DFT results

| Crystal | Symmetry | System | experiment | Theory | Remark | Formation enthalpy [eV/atom] |
|---|---|---|---|---|---|---|
| AgCuS | Pnma | - | - | AM05 | - | 0.0 |
| Zr2WVN4 | Cm | - | - | rev-vdW-DF2 | - | -1.2 |
| hafnium tantalum silicide HfTa3Si4 | Pmmm | - | - | PBEsol | - | -0.4 |
| cadmium tin oxide CdSn5O6 | Pmm2 | - | - | r²SCAN+rVV10 | doubtful: it includes the strain energy of another functional's geometry | -1.4 |
| cadmium tin oxide CdSn3O4 | P4mm | - | - | LDA | doubtful: it includes the strain energy of another functional's geometry | -1.3 |
| K2PbPBr | Cmmm | - | - | LDA | - | -0.8 |
| CoPt2Al | R3m | - | - | PBEsol | - | -0.3 |
| Na4MgAu | I422 | - | - | MACE-MPA-0 (machine-learned potential) | - | -0.1 |
| TiWGe2Si2 | C2 | - | - | LDA | doubtful: it includes the strain energy of another functional's geometry | -0.4 |
| tin zinc oxide SnZn2O3 | P3m1 | - | - | r2SCAN | - | -1.3 |
| Ga2PBr | P-6m2 | - | - | MACE-MPA-0 (machine-learned potential) | doubtful: it includes the strain energy of another functional's geometry | -0.3 |
| BiPS3 | - | 2D form | - | PBEsol | - | -0.2 |
| AgSb2Au | Cmmm | - | - | r2SCAN | doubtful: it includes the strain energy of another functional's geometry | 0.3 |
| MgMoO4 | I41/amd | - | MgMoO4 (C2/m): formation enthalpy = -335.5 kcal/mol (298 K) | LDA | doubtful: it includes the strain energy of another functional's geometry | -2.5 |
| intermetallic PtCu2Al3 | P4/mmm | - | - | PBE | doubtful: it includes the strain energy of another functional's geometry | -0.4 |
| Ti4HCl | P2/m | - | - | PET-OMat-S (machine-learned potential) | - | -0.3 |